DFT results

| Formula | Symmetry | Case | Theory | Remark | Result | expt. |
|---|---|---|---|---|---|---|
| hcp Pd | P63/mmc | (0001) surface, 11.4 Å film | optB86b-vdW | - | electron work function 5.6 eV | Pd (Fm-3m): work function = 5 eV (photoelectric) |
| TiSiN2O | Cc | - | DFT (PBEsol) | - | ΔEf -1.8 eV atom⁻¹ | - |
| CSi5 | P-6m2 | neutral Si-on-C antisite, 36-atom cell | r2SCAN meta-GGA | - | average outward displacement of the defect's nearest neighbors 0.301 Å; displacement d_max of the most displaced host atom 0.318 Å | - |
| TiVO4 | Cmmm | (100) surface, 6.5 Å film | DFT (PBE) | - | maximum atom-resolved spin moment 0.713 Bohr magnetons | - |
| Te6O11Br2 | Cmcm | neutral O monovacancy (site 1 of 4), 38-atom supercell, referenced to the pure elements | PBE+D3(BJ) | - | defect formation energy 2.6 eV | - |
| VMoO2 | P-3m1 | (10-10) surface, 7.1 Å film | DFT (PBE) | doubtful: the cells may differ in a second way, such as a distortion that only some of them made, so their differences needn't come from the stated change | DOS near EF (about ±0.2 eV) 0.651 states/eV per atom | - |
| SiTe2 | P-3m1 | sheet, number of layers: 5 | PBE+D3(BJ) | - | cleavage energy 0.5 J m⁻² | - |
| MgCdS2O8 | Amm2 | substitutional N on the O site (site 2 of 4), 12.5% N doping | LAK | - | net spin magnetisation per cell 1 Bohr magnetons; maximum atom-resolved spin moment 0.580 Bohr magnetons | - |